Simulation summary

Within optB88-vdW//rev-vdW-DF2, *CH3Br → *CH3 + *Br on the Hf/N-terminated HfN(100) facet (remark: the same calculation in rev-vdW-DF2 missed its lab check; no saddle, as the path falls straight to the products; a reactant or product has no intact minimum) is found to have a highest energy on the proposed pathway, relative to the vapor-phase reactant of -0.87 eV. the reaction MoBr4* → MoBr3* + Br* on Si-terminated Mo3Si(110) precovered with 7.4 CH3 per nm² (1.35 nm² cell) was studied in rev-vdW-DF2 (remark: this method missed its lab check on clean surfaces' barriers; the layer has a lower arrangement that the search missed; the barrier may be far too high, as the top wasn't joined to the reactant; any barrier to entering the layer is left out; no saddle, as the path falls straight to the products), where its highest energy on the proposed pathway, relative to the vapor-phase reactant equals 0.16 eV. Within rev-vdW-DF2, the reaction AlH3(N(CH3)3)* → AlH3* + N(CH3)3* on Al/Ir-terminated IrAl(110) precovered with 9.8 F per nm² (slab cell with a surface area of 1.02 nm²) (remark: this method missed its lab check on clean surfaces' barriers; the layer has a lower arrangement that the search missed; the surface itself rearranges; counts from the reactant's rearranged layer; the search may have missed a lower arrangement of the layer; may include a further rebuilding of the surface; no saddle was found on the path) is found to have a highest energy on the proposed pathway, relative to the vapor-phase reactant of -4.01 eV. Within r2SCAN+rVV10//rev-vdW-DF2, the reaction Ni(CH2CHCH2)(Cp)* → Ni(Cp)* + CH2CHCH2* on Ni-terminated δ-Ni2Si(100) (axes b < a < c) precovered with 22.9 Ni per nm² (slab cell with a surface area of 1.05 nm²) (remark: the same calculation in rev-vdW-DF2 missed its lab check on clean surfaces' barriers; the barrier may be too high, as the path starts above the reactants' lowest state; may include the slab's own magnetism; the program warned about an electronic state; no saddle was found on the path) is found to have a highest energy on the proposed pathway, relative to the vapor-phase reactant of -3.69 eV.